{"formula": "V–Si(001) interface", "xc": "r2SCAN", "areal energy density of the interface [J/m^2]": 0.128}